First-principles data

Crystal, Space group, System, Functional, Atomic volume [Å3/atom]
B4N2AsP, Pm, under 3 GPa, PBEsol, 9
ordered Sr0.5Ca0.5Rh2Sn2, Cmmm, uniaxial strain ε = +1.5% along [001], PET-OMAD-S (machine-learned potential), 22
AgCuAl6, Cmmm, -, r2SCAN, 15
SrAl2Si2O8, P-3, -, MACE-MPA-0 (machine-learned potential), 14